## BiSbSe₃, freestanding sheet, two stacked monolayers, same orientation, selenium above deeper-lying selenium
PBE+D3(BJ) results
remark: doubtful
ionization potential: 5.43 eV

## InTe, freestanding sheet, two monolayers in the same orientation, tellurium above tellurium
HSE03 results
ionization potential: 5.48 eV

## SnS₂, freestanding sheet
DFT-LDA results
ionization potential: 6.88 eV

## WSe₂, freestanding sheet, double layer, interlayer rotation 180°, Se at the W top site
rev-vdW-DF2 results
ionization potential: 5.25 eV

## GaScS₃, freestanding sheet
SCAN results
remark: doubtful
ionization potential: 5.25 eV

## GaSe, freestanding sheet
r2SCAN meta-GGA results
ionization potential: 6.14 eV

## BiSbSeTe₂, freestanding sheet, bilayer, parallel stacking, Te over Se
r2SCAN+rVV10 results
remark: doubtful
ionization potential: 5.08 eV

## InGaSe2, sheet, two layers, turned 180°, Se over a hollow
DFT-LDA results
remark: doubtful
ionization potential: 5.78 eV

## HfSe₂, freestanding sheet, two stacked monolayers, same orientation, selenium above deeper-lying selenium
PBE+D3(BJ) results
ionization potential: 5.45 eV

## HfS₂, freestanding sheet, two monolayers in the same orientation, sulfur above sulfur
PBE+D3(BJ) results
ionization potential: 6.32 eV

## GaInTe₂, freestanding sheet, two monolayers in the same orientation, tellurium above tellurium
PBE0+D3(BJ)-ATM results
remark: doubtful
ionization potential: 5.77 eV

## BiSnSbTe₄, freestanding sheet, two monolayers in the same orientation, tellurium above tellurium
rev-vdW-DF2 results
remark: doubtful
ionization potential: 5.17 eV

## GaS, freestanding sheet, bilayer, one layer rotated by 180°, S at the hollow site
optB88-vdW results
ionization potential: 5.93 eV

## ZrS₂, freestanding sheet, two stacked monolayers, same orientation, sulfur above deeper-lying sulfur
DFT-LDA results
ionization potential: 6.51 eV

## MoS2, sheet, two layers, parallel, S over a hollow
DFT (PBE) results
remark: doubtful
ionization potential: 5.34 eV

## WSeTe, freestanding sheet, double layer, interlayer rotation 180°, Se at the W top site
r2SCAN+rVV10 results
remark: doubtful
ionization potential: 4.11 eV